HSE06 predicts that LiPbPuCl₆ in P3̄1c has a theoretical band gap of 3.53 eV. HSE06 gives BaGdO₂ in R3̄m a theoretical band gap of 0.00 eV. HSE06 gives CaEu₂TaO₆ in P2₁/c a theoretical band gap of 0.00 eV. HSE06 predicts that Rb₃CaSn₂Br₉ in P3̄m1 has a theoretical band gap of 2.59 eV.